DFT results

With PBEsol + spin-orbit coupling, we obtain for Zr₂CuSb₃ [P-4m2] a phonon-limited resistivity at 300 K of 45 μΩ cm.